{"compound": "aluminum nitride", "space_group": "Fm-3m", "method": "GGA-PBE", "modulus of rigidity (G) [GPa]": 215, "tensile modulus [GPa]": 503, "experiment": "AlN (P63mc): shear modulus 127 GPa (typical polycrystalline ceramic, density 3.23 g/cm3), Young's modulus 320 GPa (ceramic, 170 W/m/K grade substrate)"}
{"compound": "rock-salt cobalt(II) oxide", "method": "r²SCAN+U", "modulus of rigidity (G) [GPa]": 80, "tensile modulus [GPa]": 210, "experiment": "shear modulus 71.3 GPa (cubic, single crystal, 298 K, Hill average from single-crystal moduli), Young's modulus 170 GPa"}
{"compound": "Li4Hf4Os3", "space_group": "I4/mmm", "method": "r²SCAN", "modulus of rigidity (G) [GPa]": 40, "tensile modulus [GPa]": 98}
{"compound": "Li2CaGeO4", "space_group": "I-42m", "method": "r²SCAN", "modulus of rigidity (G) [GPa]": 51.3, "tensile modulus [GPa]": 130}
{"compound": "HfTa2V6", "space_group": "Imma", "method": "GGA-PBE", "modulus of rigidity (G) [GPa]": 25, "tensile modulus [GPa]": 71}
{"compound": "CrTiO4", "space_group": "Pmn21", "method": "r²SCAN+U", "modulus of rigidity (G) [GPa]": 114, "tensile modulus [GPa]": 294}
{"compound": "BaAg2SnTe4", "space_group": "I222", "method": "r²SCAN+rVV10", "modulus of rigidity (G) [GPa]": 12, "tensile modulus [GPa]": 32}
{"compound": "RbNb(BO3)2", "space_group": "R-3m", "method": "r²SCAN", "modulus of rigidity (G) [GPa]": 41, "tensile modulus [GPa]": 102}
{"compound": "Tl2HgSiSe4", "space_group": "I-42m", "method": "r²SCAN+rVV10", "modulus of rigidity (G) [GPa]": 13, "tensile modulus [GPa]": 35}
{"compound": "NiRuP", "space_group": "F-43m", "method": "r²SCAN", "modulus of rigidity (G) [GPa]": 100, "tensile modulus [GPa]": 265}
{"compound": "NdGa", "space_group": "Cmcm", "method": "GGA-PBE", "modulus of rigidity (G) [GPa]": 24.2, "tensile modulus [GPa]": 63}
{"compound": "NiAs-type PtSn", "space_group": "P63/mmc", "method": "GGA-PBE", "modulus of rigidity (G) [GPa]": 42.2, "tensile modulus [GPa]": 114}
{"compound": "SrZnSn", "space_group": "P63/mmc", "method": "r²SCAN+rVV10", "modulus of rigidity (G) [GPa]": 36, "tensile modulus [GPa]": 85}
{"compound": "RbH", "space_group": "Pm-3m", "method": "r²SCAN", "modulus of rigidity (G) [GPa]": 11.4, "tensile modulus [GPa]": 27}
{"compound": "Gd2Au2Sn", "space_group": "P42/mnm", "method": "r²SCAN", "modulus of rigidity (G) [GPa]": 33, "tensile modulus [GPa]": 87}
{"compound": "GdB2C", "space_group": "Cmmm", "method": "r²SCAN", "modulus of rigidity (G) [GPa]": 133, "tensile modulus [GPa]": 317}
{"compound": "HoAl3", "space_group": "Pm-3m", "method": "GGA-PBE", "modulus of rigidity (G) [GPa]": 62.4, "tensile modulus [GPa]": 148}
{"compound": "MgZnTiO4", "space_group": "Imma", "method": "r²SCAN", "modulus of rigidity (G) [GPa]": 81, "tensile modulus [GPa]": 209}
{"compound": "copper aluminum disulfide", "space_group": "P3m1", "method": "r²SCAN", "modulus of rigidity (G) [GPa]": 39, "tensile modulus [GPa]": 104}
{"compound": "Eu6Sn2NCl", "space_group": "Fm-3m", "method": "r²SCAN", "modulus of rigidity (G) [GPa]": 29.7, "tensile modulus [GPa]": 72}
{"compound": "Ni2CoSe3", "space_group": "P63/mcm", "method": "r²SCAN", "modulus of rigidity (G) [GPa]": 33, "tensile modulus [GPa]": 88}
{"compound": "Pt3B2", "space_group": "R-3c", "method": "r²SCAN", "modulus of rigidity (G) [GPa]": 82, "tensile modulus [GPa]": 223}
{"compound": "KZn4Sb3", "space_group": "P4/mmm", "method": "r²SCAN", "modulus of rigidity (G) [GPa]": 9, "tensile modulus [GPa]": 24}
{"compound": "K2MnBr6", "space_group": "I4/m", "method": "r²SCAN+rVV10", "modulus of rigidity (G) [GPa]": 6, "tensile modulus [GPa]": 17}
{"compound": "Ba2Si5N8", "space_group": "R3m", "method": "r²SCAN", "modulus of rigidity (G) [GPa]": 73, "tensile modulus [GPa]": 186}
{"compound": "protactinium dioxide", "space_group": "Fm-3m", "method": "r²SCAN", "modulus of rigidity (G) [GPa]": 111, "tensile modulus [GPa]": 284}
{"compound": "cubic dizirconium carbide", "method": "GGA-PBE", "modulus of rigidity (G) [GPa]": 71, "tensile modulus [GPa]": 180}
{"compound": "VReGa8", "space_group": "Pm-3m", "method": "r²SCAN", "modulus of rigidity (G) [GPa]": 71, "tensile modulus [GPa]": 173}
{"compound": "V3Co", "space_group": "Pm-3n", "method": "r²SCAN", "modulus of rigidity (G) [GPa]": 120.1, "tensile modulus [GPa]": 307}
{"compound": "LuFe3B2", "space_group": "P6/mmm", "method": "r²SCAN", "modulus of rigidity (G) [GPa]": 95, "tensile modulus [GPa]": 244}
{"compound": "NdTi3Sb4", "space_group": "Fmmm", "method": "GGA-PBE", "modulus of rigidity (G) [GPa]": 59, "tensile modulus [GPa]": 141}
{"compound": "tetragonal spinel CuRh2O4", "method": "r²SCAN", "modulus of rigidity (G) [GPa]": 48, "tensile modulus [GPa]": 131}